First-principles data

monoclinic Ge2BiSbTe5 (Cm, No. 8); PET-MAD-S 1.6 (machine-learned potential); highest zone-centre vibration of the computed cell 160.9 cm⁻¹
Al4As2PSb (Pm); GFN1-xTB (tight binding); highest zone-centre vibration of the computed cell 413.2 cm⁻¹; energy of mixing from Al4As3Sb and Al4P3Sb in the Amm2 structure -10.76 meV/atom
tetragonal K3NaTa2Nb2O12 (P-4m2, No. 115); SevenNet-l3i5+D3(BJ) (machine-learned potential); highest zone-centre vibration of the computed cell 903.7 cm⁻¹
tetragonal SrMgSe2 (P4/mmm, No. 123); GGA-PBEsol; highest zone-centre vibration of the computed cell 207.5 cm⁻¹
trigonal B6N3As2P (P31m, No. 157); LDA; highest zone-centre vibration of the computed cell 979.7 cm⁻¹; energy of mixing from B2NP and B2NAs in the P3m1 structure -0.975 meV/atom
monoclinic Mg6Sb3As (Cm, No. 8); r²SCAN; highest zone-centre vibration of the computed cell 312.1 cm⁻¹
orthorhombic K3B2TaNb2O12 (Amm2, No. 38); MACE-MPA-0 (machine-learned potential); highest zone-centre vibration of the computed cell 1276 cm⁻¹; energy of mixing from K3B2Ta3O12 and K3B2Nb3O12 in the P-62m structure 0.487 meV/atom
cubic K2AgInBr6 (Fm-3m, No. 225); LDA; highest zone-centre vibration of the computed cell 197.6 cm⁻¹
Tl3AsSe3 (R3m); GGA-PBE; highest zone-centre vibration of the computed cell 230.8 cm⁻¹
orthorhombic K2PdBr3Cl (Amm2, No. 38); GGA-PBEsol; highest zone-centre vibration of the computed cell 308.3 cm⁻¹; energy of mixing from K2PdCl4 and K2PdBr4 in the P4/mmm structure 0.984 meV/atom
cubic Pb4Te3Se (Pm-3m, No. 221); MACE-MPA-0 (machine-learned potential); highest zone-centre vibration of the computed cell 73.88 cm⁻¹
monoclinic In2AlGaP4 (Pm, No. 6); GFN1-xTB (tight binding); highest zone-centre vibration of the computed cell 399.5 cm⁻¹; energy of mixing from InAlP2 and InGaP2 in the Pmn21 structure -18.38 meV/atom